rhombohedral BiRbTe2 (space group R-3m, no. 166) by B3LYP => computed Eg (direct) 2.267 eV
tetragonal Al4As4BSb (space group I-4m2, no. 119), sheared by +3% between the [100] and [001] axes by GGA-PBEsol => computed Eg (direct) 0.323 eV
tetragonal Mg2O3Zn (space group I4/mmm, no. 139), under 8 GPa pressure by HSE => computed Eg (direct) 5.587 eV
TaRuAs (space group F-43m), +3% biaxial strain in the (111) plane, other dimensions held by GW (G0W0@r2SCAN) => computed Eg (direct) 0.884 eV
rhombohedral B2CaO6Zr (space group R-3c, no. 167) by HSE => computed Eg (direct) 6.363 eV
orthorhombic AlAsIn4P4 (space group Imm2, no. 44), biaxially strained by +3% in the (010) plane, cell otherwise fixed by HSE => computed Eg (direct) 1.126 eV, E(ε) − E(0) 22.34 meV/atom, ⟨σ∥⟩ (tension positive) 4.466 GPa
CsO3Cl (space group P21/m) by HSE => computed Eg (direct) 7.417 eV
dehydroxylated pyrophyllite (Al2O11Si4) (space group P-1, no. 2) by evGW@r2SCAN => computed Eg (direct) 8.394 eV